* Y3NiRu [Pmmn]: r²SCAN enthalpy of formation -0.3 eV/atom
* LiY2FeO6 [R-3]: r2SCAN+U enthalpy of formation -2.7 eV/atom
* TlAgTiBr6 [P312]: r2SCAN+rVV10 enthalpy of formation -1.0 eV/atom
* Ba6GaSb2 [P-62m]: r2SCAN+rVV10 enthalpy of formation -0.8 eV/atom
* Rb2MgZr2Se6 [C2/m]: r2SCAN+rVV10 enthalpy of formation -1.6 eV/atom
* C12H8Cl2CoN4 [Fdd2]: r2SCAN+rVV10 enthalpy of formation 0.0 eV/atom
* CuMg14MnO16 [Pmmm]: r2SCAN+U enthalpy of formation -2.8 eV/atom
* Li2PbCdO4 [I-42m]: r²SCAN enthalpy of formation -1.5 eV/atom
* Sr2GaGeP [P2_1/m]: r2SCAN+rVV10 enthalpy of formation -0.9 eV/atom
* UMoB4 [Pbam]: r²SCAN enthalpy of formation -0.6 eV/atom
* SrTcPH [P4/nmm]: r²SCAN enthalpy of formation -0.8 eV/atom
* MnTa2Te4 [C2/m]: r²SCAN enthalpy of formation -0.4 eV/atom
* MnNi6In [P4/mmm]: r²SCAN enthalpy of formation -0.1 eV/atom
* Mg2Pd9Zn [P4/mmm]: r²SCAN enthalpy of formation -0.4 eV/atom
* YZr5Al3 [P6_3/mcm]: r²SCAN enthalpy of formation -0.3 eV/atom
* MgAg6Al2 [P4_2/mnm]: r²SCAN enthalpy of formation -0.1 eV/atom
* Rh2AsO6 [P4_2/mnm]: r²SCAN enthalpy of formation -1.1 eV/atom
* Ti6Sb2P [P-62m]: r²SCAN enthalpy of formation -0.8 eV/atom
* CaCr2S4 [Imma]: r²SCAN enthalpy of formation -1.4 eV/atom
* CoNi4Zn5 [P4/mmm]: r²SCAN enthalpy of formation -0.2 eV/atom
* Ca2RuPdSn4 [Amm2]: r²SCAN enthalpy of formation -0.6 eV/atom
* Rb3TlAt4 [I4/mmm]: r2SCAN+rVV10 enthalpy of formation -1.3 eV/atom
* Sc3FeZn2 [P4/mmm]: r²SCAN enthalpy of formation -0.3 eV/atom
* K3Ce2PaTe6 [C2/m]: r2SCAN+rVV10 enthalpy of formation -1.5 eV/atom
* Mg2Pd13 [P-1]: r²SCAN enthalpy of formation -0.3 eV/atom
* Sc3AuAl3Si2 [P-62m]: r²SCAN enthalpy of formation -0.7 eV/atom
* U2Ir2In [P4/mbm]: r²SCAN enthalpy of formation -0.6 eV/atom
* Sr2(AsO4)Br [Pbcm]: r²SCAN enthalpy of formation -2.5 eV/atom
* Y2Ir4SnGe3 [P-4m2]: r²SCAN enthalpy of formation -0.8 eV/atom
* La2Cu4InAl3 [P-4m2]: r²SCAN enthalpy of formation -0.4 eV/atom
* Cs5AuI4 [I4/m]: r2SCAN+rVV10 enthalpy of formation -1.4 eV/atom
* YMn5Al7 [Cm]: r²SCAN enthalpy of formation -0.3 eV/atom